Calculated properties

r²SCAN gives S at the Σ3 (112)[1-10] symmetric tilt grain boundary in bcc Mo (one solute atom per 0.73 nm²) (remark: not checked against measurements) an E_seg^FS (substitutional site in bulk Mo → most stable site on either fracture surface, negative = bound) of -4.38 eV.